DFT results

We ran PBEsol on HSE06 geometries on interstitial N in bixbyite In2O3 in Ia-3 (charge +1, spin 1, about C1 symmetry, nucleus: In with 5 O at 2.07 to 2.22 Å and 1 N at 2.42 Å, 2.42 Å from the atom with the most spin) (remark: the isotropic part lacks core polarization) and found that its isotropic ¹¹⁵In hyperfine coupling a is 75.0 MHz and its axial ¹¹⁵In hyperfine coupling b (A∥ = a + 2b) is 8.49 MHz.